Simulation summary

With DFT-PBEsol, we obtain for V_Sn^× (site 6 of 6) in Sn6Ge5Si in P3m1 (supercell of 36 atoms) a DOS within ~0.4 eV of E_F of 0.216 states/eV per atom. With DFT-r2SCAN, we obtain for Pb substituting for Al (11-fold site) in delta-Al3Ni2 in P-3m1 (1 in 18) an energy of substitution of 1.8 eV. With SCAN+rVV10, we obtain for Ba2IrO4 in I4/mmm (remark: doubtful: it includes the strain energy of another functional's geometry) a formation energy from the elements of -2.2 eV atom⁻¹. Calculations on the (311) surface of Cu3Si in Pm-3m (9.7 Å film) with DFT-r2SCAN yield an average nearest-neighbor distance of 2.417 angstrom, a slab thickness d between the centres of the outermost atoms of 8.522 angstrom and a smallest interatomic separation of 2.331 angstrom. Calculations on the Co3Pt(100) surface in I4/mmm (thickness t = 9.0 Å) with DFT-r2SCAN (remark: doubtful: it includes the strain energy of another functional's geometry) yield an E_surf of 2.2 J/m2. Calculations on a neutral Ge vacancy in Ti3GeN2 in P63/mmc (48-atom cell) with DFT-r2SCAN yield an average outward displacement of the defect's nearest neighbors of -0.009 angstrom and a largest atomic shift in the host crystal of 0.062 angstrom. Calculations on vanadium on the Sn site in stannite-type Cu2HgSnS4 (substitution level 1/4) with MACE-MPA-0 (machine-learned potential) yield an energy of substitution of -1.1 eV. Calculations on Sr2NH in Fd-3m with DFT (LDA) yield an aggregate compressional wave velocity V_P of 4.910 km s⁻¹, a transverse sound velocity v_t of the polycrystalline aggregate of 2.993 km s⁻¹ and a Debye characteristic temperature from elastic data of 372.8 K. Calculations on HfZrSe3 in R-3 with PET-MAD-S 1.6 (machine-learned potential) yield a ΔH_mix relative to Hf2Se3 (R-3) and Zr2Se3 (R-3) of 0.276 meV per atom. Calculations on Y6Ni6Al2Ga in Immm with BEEF-vdW yield a DOS within ~0.4 eV of E_F of 0.795 states/eV per atom. With DFT-HSE06, we obtain for the ordered Cd0.6Zn0.4S(100) surface in Imm2 (thickness t = 4.0 Å) an E_surf of 0.3 J/m2. With DFT-PBEsol, we obtain for Pd9NiSn2 in P4/mmm (remark: not the ground state; doubtful) a bulk modulus of 188 GPa.